ZnIn2S4 [P21/m] by r2SCAN+rVV10 => formation energy per atom -0.82 eV per atom